When the titanium indium nitride Ti6In2N [Fm-3m] is calculated with r2SCAN+SOC, the density of states within about 0.2 eV of the Fermi energy is 1.362 states/eV per atom.
When the (110) facet of V-W-Mo-Ru compound VWMoRu [F-43m] (6.5-Å-thick slab) is calculated with HSE, the density of states within about 0.2 eV of the Fermi energy is 0.680 states/eV per atom.
We ran MS-PBEl on the (100) facet of Ag-In compound AgIn [P21/m] (13.0-Å-thick slab) and found that its density of states within about 0.2 eV of the Fermi energy is 0.331 states/eV per atom.
When the (11-20) facet of Pd6Ba2SiAs [R-3m] (10.0-Å-thick slab) is calculated with DFT-LDA, the density of states within about 0.2 eV of the Fermi energy is 0.295 states/eV per atom.